Calculated properties

LaIr6Ge6 [P6/mmm], Ir-193 Mossbauer data by r²SCAN → Ir Mössbauer ΔEQ 1.01 mm/s, zz component of the Ir electric-field-gradient tensor in its principal axis system 6.56 ×10²¹ V/m², EFG asymmetry parameter η at the Ir site 0.08
Ba4IrAg [C2/c], Ir-193 Mossbauer data by r²SCAN → Ir Mössbauer ΔEQ 0.99 mm/s, zz component of the Ir electric-field-gradient tensor in its principal axis system 6.27 ×10²¹ V/m², EFG asymmetry parameter η at the Ir site 0.41
Au2SeBr6 [C2/c], 197Au Mössbauer spectrum by r²SCAN+rVV10 → Au Mössbauer ΔEQ -3.24 mm/s, zz component of the Au electric-field-gradient tensor in its principal axis system -30.2 ×10²¹ V/m², EFG asymmetry parameter η at the Au site 0.27
BaCaPdAu [R3m], 197Au Mössbauer spectrum by r²SCAN → Au Mössbauer ΔEQ 0.66 mm/s, zz component of the Au electric-field-gradient tensor in its principal axis system 6.25 ×10²¹ V/m², EFG asymmetry parameter η at the Au site 0.00
SrAu4Ga4 [P4_2/nmc], Au-197 Mossbauer data by r²SCAN → Au Mössbauer ΔEQ -1.25 mm/s, zz component of the Au electric-field-gradient tensor in its principal axis system -11.7 ×10²¹ V/m², EFG asymmetry parameter η at the Au site 0.28
IrZnBi [I4/mmm], 193Ir Mössbauer spectrum by r²SCAN → Ir Mössbauer ΔEQ -2.45 mm/s, zz component of the Ir electric-field-gradient tensor in its principal axis system -15.9 ×10²¹ V/m², EFG asymmetry parameter η at the Ir site 0.00
BaAu2AsSe4 [I222], Au-197 Mossbauer data by r²SCAN+rVV10 → Au Mössbauer ΔEQ -4.03 mm/s, zz component of the Au electric-field-gradient tensor in its principal axis system -38.0 ×10²¹ V/m², EFG asymmetry parameter η at the Au site 0.08
Hf5Ir2In4 [Pbam], 193Ir Mössbauer spectrum by r²SCAN → Ir Mössbauer ΔEQ 4.11 mm/s, zz component of the Ir electric-field-gradient tensor in its principal axis system 26.2 ×10²¹ V/m², EFG asymmetry parameter η at the Ir site 0.31
La2Mg4CoIr [Amm2], Ir-193 Mossbauer data by r²SCAN → Ir Mössbauer ΔEQ 5.17 mm/s, zz component of the Ir electric-field-gradient tensor in its principal axis system 29.4 ×10²¹ V/m², EFG asymmetry parameter η at the Ir site 0.95
Sr5AgAu2 [I4/mcm], 197Au Mössbauer spectrum by r²SCAN → Au Mössbauer ΔEQ -1.04 mm/s, zz component of the Au electric-field-gradient tensor in its principal axis system -9.77 ×10²¹ V/m², EFG asymmetry parameter η at the Au site 0.06
V5Ru4Ir [P4/mmm], 193Ir Mössbauer spectrum by r²SCAN → Ir Mössbauer ΔEQ 0.86 mm/s, zz component of the Ir electric-field-gradient tensor in its principal axis system 5.58 ×10²¹ V/m², EFG asymmetry parameter η at the Ir site 0.00
Y3Au2Ga [P4/mmm], Au-197 Mossbauer data by r²SCAN → Au Mössbauer ΔEQ 0.18 mm/s, zz component of the Au electric-field-gradient tensor in its principal axis system 1.71 ×10²¹ V/m², EFG asymmetry parameter η at the Au site 0.00
SrAuBi3 [Pmn2_1], Au-197 Mossbauer data by r²SCAN+rVV10 → Au Mössbauer ΔEQ 0.75 mm/s, zz component of the Au electric-field-gradient tensor in its principal axis system 6.23 ×10²¹ V/m², EFG asymmetry parameter η at the Au site 0.92
BaIrGeBi [P4/nmm], Ir-193 Mossbauer data by r²SCAN+rVV10 → Ir Mössbauer ΔEQ 1.10 mm/s, zz component of the Ir electric-field-gradient tensor in its principal axis system 7.14 ×10²¹ V/m², EFG asymmetry parameter η at the Ir site 0.00
CoNi4Ir2 [C2/m], Ir-193 Mossbauer data by r²SCAN → Ir Mössbauer ΔEQ 0.39 mm/s, zz component of the Ir electric-field-gradient tensor in its principal axis system 2.33 ×10²¹ V/m², EFG asymmetry parameter η at the Ir site 0.69
Ca2Ag3AuGa4 [P-4m2], Au-197 Mossbauer data by r²SCAN → Au Mössbauer ΔEQ 0.21 mm/s, zz component of the Au electric-field-gradient tensor in its principal axis system 1.95 ×10²¹ V/m², EFG asymmetry parameter η at the Au site 0.00